DFT results

gaseous MoC4F6O4 in the saturated vapor over solid Mo2(O2CCF3)4, molecular crystal, space group P-1, 1 formula unit per primitive cell
functional: r²SCAN+rVV10//rev-vdW-DF2
remark: the same calculation in rev-vdW-DF2 missed its lab check on differences between like compounds; melting and decomposition are ignored; a very soft mode may overstate the entropy and pressure
mole fraction x at the 1 Torr vapor-pressure temperature: 1.7e-21

gaseous Ga2(C5H9O2)2(C4H9)4 in the saturated vapor over solid Ga2(C5H9O2)2(C4H9)4 (C5H9O2 has SMILES [O-]CC1CCCO1, C4H9 has SMILES [CH2-]C(C)C), molecular crystal, space group P-1, 1 formula unit per primitive cell, hypothetical packing copied from the Al analogue
functional: r²SCAN+rVV10//rev-vdW-DF2
remark: the same calculation in rev-vdW-DF2 missed its lab check on differences between like compounds; melting and decomposition are ignored
mole fraction x at the 1 Torr vapor-pressure temperature: 0.97

gaseous FeC8H28N2Si4 in the saturated vapor over solid Fe2(C4H14NSi2)4 (C4H14NSi2 has SMILES C[SiH](C)[N-][SiH](C)C), molecular crystal, space group P-1, 1 formula unit per primitive cell
functional: r²SCAN+rVV10//rev-vdW-DF2
remark: the same calculation in rev-vdW-DF2 missed its lab check on differences between like compounds; melting and decomposition are ignored; the crystal's bond lengths may be wrong, to judge by measurements
mole fraction x at the 1 Torr vapor-pressure temperature: 0.39

gaseous Zr2(C8H13O3)2(OiPr)6 in the saturated vapor over solid Zr2(C8H13O3)2(OiPr)6 (C8H13O3 has SMILES CC([O-])=CC(=O)OC(C)(C)C), molecular crystal, space group P-1, 2 formula units per primitive cell
functional: PBE0-D4//rev-vdW-DF2
remark: the same calculation in rev-vdW-DF2 missed its lab check on differences between like compounds; melting and decomposition are ignored; this method overstates metal-organics' vapor pressures, on average over tenfold; a very soft mode may overstate the entropy and pressure
mole fraction x at the 1 Torr vapor-pressure temperature: 0.49

gaseous SnC2H6S in the saturated vapor over solid Sn3(Me)6S3, molecular crystal, space group P43212, 4 formula units per primitive cell
functional: rev-vdW-DF2
remark: this method missed its lab check on differences between like compounds; melting and decomposition are ignored; this method overstates metal-organics' vapor pressures, on average over tenfold; this functional's sublimation energies depend on the pseudopotentials
mole fraction x at the 1 Torr vapor-pressure temperature: 2.2e-14

gaseous OsC10H17 in the saturated vapor over solid Os2(C5Me5)2H4, molecular crystal, space group P2/c, 2 formula units per primitive cell
functional: r²SCAN+rVV10//rev-vdW-DF2
remark: the same calculation in rev-vdW-DF2 missed its lab check on differences between like compounds; melting and decomposition are ignored; a very soft mode may overstate the entropy and pressure
mole fraction x at the 1 Torr vapor-pressure temperature: 8e-22

gaseous Ag4(C10H17N2)4 in the saturated vapor over solid Ag4(C10H17N2)4 (C10H17N2 has SMILES CC1(C)CC2CC(C)(C)[N-]C2=N1), molecular crystal, space group Fddd, 2 formula units per primitive cell, an ordered model of a disordered crystal
functional: r²SCAN-D4//rev-vdW-DF2
remark: the same calculation in rev-vdW-DF2 missed its lab check on differences between like compounds; melting and decomposition are ignored; this method overstates metal-organics' vapor pressures, on average over tenfold
mole fraction x at the 1 Torr vapor-pressure temperature: 1

gaseous GaC9H23N2O in the saturated vapor over solid Ga2(C7H17N2O)2(Me)4 (C7H17N2O has SMILES CN(C)CC([O-])CN(C)C), molecular crystal, space group P-1, 1 formula unit per primitive cell, hypothetical packing copied from the In analogue, an ordered model of a disordered crystal
functional: r²SCAN+rVV10//rev-vdW-DF2
remark: the same calculation in rev-vdW-DF2 missed its lab check on differences between like compounds; melting and decomposition are ignored
mole fraction x at the 1 Torr vapor-pressure temperature: 1

gaseous In2(C5H10N)2(Me)4 in the saturated vapor over solid In2(C5H10N)2(Me)4 (C5H10N has SMILES [NH-]C1CCCC1), molecular crystal, space group P21, hypothetical packing copied from the Al analogue
functional: rev-vdW-DF2
remark: this method missed its lab check on differences between like compounds; melting and decomposition are ignored; this method overstates metal-organics' vapor pressures, on average over tenfold; the real compound may be bridged, and far less volatile; this functional's sublimation energies depend on the pseudopotentials
mole fraction x at the 1 Torr vapor-pressure temperature: 1

gaseous InC13H27O2 in the saturated vapor over solid In2(C5H9O2)2(C4H9)4 (C5H9O2 has SMILES [O-]CC1CCCO1, C4H9 has SMILES [CH2-]C(C)C), molecular crystal, space group P-1, 1 formula unit per primitive cell, hypothetical packing copied from the Al analogue
functional: rev-vdW-DF2
remark: this method missed its lab check on differences between like compounds; melting and decomposition are ignored; this method overstates metal-organics' vapor pressures, on average over tenfold; this functional's sublimation energies depend on the pseudopotentials
mole fraction x at the 1 Torr vapor-pressure temperature: 0.027

gaseous Cu4(C3H9O3P)4(O2CCF3)4 in the saturated vapor over solid Cu4(C3H9O3P)4(O2CCF3)4 (C3H9O3P has SMILES COP(OC)OC), molecular crystal, space group P-1, 2 formula units per primitive cell, an ordered model of a disordered crystal
functional: rev-vdW-DF2
remark: this method missed its lab check on differences between like compounds; melting and decomposition are ignored; this method overstates metal-organics' vapor pressures, on average over tenfold; this functional's sublimation energies depend on the pseudopotentials
mole fraction x at the 1 Torr vapor-pressure temperature: 5.5e-05

gaseous AlC3Cl2H9OSi in the saturated vapor over solid Al2(OSiMe3)2Cl4, molecular crystal, space group P21/c, 2 formula units per primitive cell
functional: r²SCAN-D4//rev-vdW-DF2
remark: the same calculation in rev-vdW-DF2 missed its lab check on differences between like compounds; melting and decomposition are ignored; this method overstates metal-organics' vapor pressures, on average over tenfold
mole fraction x at the 1 Torr vapor-pressure temperature: 1.2e-16